Simulation summary

At the spin-polarised G0W0@HSE06 level, Mg4VO5 (space group I4/m) (start: HSE06) shows a margin from the conduction edge up to the lowest empty d level by G0W0 from HSE06 of 1.77 eV.
According to spin-polarised G0W0@HSE06, FeVO3 (space group R-3, no. 148) (start: HSE06) has a margin from the conduction edge up to the lowest empty d level by G0W0 from HSE06 of 0.00 eV.
According to spin-polarised G0W0@HSE06, CuMnAsO4 (space group Cmcm) (start: HSE06) has a margin from the conduction edge up to the lowest empty d level by G0W0 from HSE06 of 2.79 eV.
According to spin-polarised G0W0@HSE06, Li4NbO5 (space group P-1, no. 2) (start: HSE06) has a margin from the conduction edge up to the lowest empty d level by G0W0 from HSE06 of 3.99 eV.
According to spin-polarised G0W0@HSE06, Fe2AlVO6 (space group R3, no. 146) (start: HSE06) has a margin from the conduction edge up to the lowest empty d level by G0W0 from HSE06 of 0.00 eV.
At the spin-polarised G0W0@HSE06 level, Cu2Ge3O8 (space group C2/m, no. 12) shows a margin from the conduction edge up to the lowest empty d level by G0W0 from HSE06 of 0.00 eV.
According to spin-polarised G0W0@HSE06, CuMg4Ni3O8 (space group C2/m, no. 12) (start: HSE06) has a margin from the conduction edge up to the lowest empty d level by G0W0 from HSE06 of 0.00 eV.
According to spin-polarised G0W0@HSE06, calcite-type VBO3 (space group R-3c) (start: HSE06) has a margin from the conduction edge up to the lowest empty d level by G0W0 from HSE06 of 0.00 eV.